Calculated properties

We ran a test of r2SCAN+U's magnetic order (no splitting calculated) on orthorhombic cobalt monoxide (#20) and found that its mean altermagnetic splitting in HSE06 is 0.000 eV.
When orthorhombic Mn2CrBr6 (#58) is calculated with a study of an altermagnet's splitting in HSE06 (with r2SCAN+U+rVV10's k-mesh correction), the mean altermagnetic splitting in HSE06 is 0.079 eV.
We ran a test of r2SCAN+U's magnetic order (no splitting calculated) on monoclinic sodium cobalt silicate and found that its mean altermagnetic splitting in HSE06 is 0.000 eV.
When orthorhombic Cs2OsBrClF4 (#42) is calculated with a test of r2SCAN+rVV10's magnetic order (no splitting calculated), the mean altermagnetic splitting in HSE06 is 0.000 eV.
When RbRu2O4F3 (C2) is calculated with a study of an altermagnet's splitting in HSE06 (with r2SCAN+rVV10's k-mesh correction), the mean altermagnetic splitting in HSE06 is 0.150 eV.
We ran a test of r2SCAN's magnetic order (no splitting calculated) on NaTcF5 (C2/c) and found that its mean altermagnetic splitting in HSE06 is 0.000 eV.
We ran a test of r2SCAN's magnetic order (no splitting calculated) on orthorhombic K3Cu2O4 (#63) and found that its mean altermagnetic splitting in HSE06 is 0.000 eV.
We ran a test of r2SCAN's magnetic order (no splitting calculated) on monoclinic KIrF5 (#15) and found that its mean altermagnetic splitting in HSE06 is 0.000 eV.